DFT results

Nb2Ti3C5 [C2/m, No. 12] was studied in r2SCAN+SOC, where its density of states within about 0.2 eV of the Fermi level equals 0.271 states/eV per atom.

Within HSEsol, TaMo2N3(10-10) [P-31m, No. 162] (film thickness 4.3 Å) is found to have a density of states within about 0.2 eV of the Fermi level of 0.352 states/eV per atom.

Within LDA, Al(Ga)^{×} in Fe2GaAl [Fm-3m, No. 225] (vs. pure elements, 32 atoms/cell) (remark: doubtful: it includes the strain energy of another functional's geometry) is found to have a formation energy of -0.53 eV.

Within PET-MAD-S 1.6 (machine-learned potential), BaPdP(11-20) [P-6m2, No. 187] (film thickness 10.4 Å) is found to have a surface energy of 0.88 J/m².

Within PBEsol, F(O) (site 2 of 3) in RbSO2H [C2/m, No. 12] (1 out of 16) is found to have a calculated widest gap near the Fermi level of 2.207 eV and a calculated gap between filled and empty levels of 0.545 eV.

H(i)^{×} in Sr4HfO6 [R-3c, No. 167] (44-atom supercell) was studied in HSE06, where its calculated widest gap near the Fermi level equals 5.063 eV, its calculated gap between filled and empty levels equals 0.000 eV and its largest spin moment on one atom equals 0.052 μB.

Within MS0, Na(K) in KHS [R3m, No. 160] (1 out of 12) (remark: doubtful: it includes the strain energy of another functional's geometry) is found to have a substitution energy of 0.51 eV.

Ag(Zn) in Au7Zn [Fm-3m, No. 225] (1 out of 4) was studied in PBEsol, where its substitution energy equals 0.36 eV.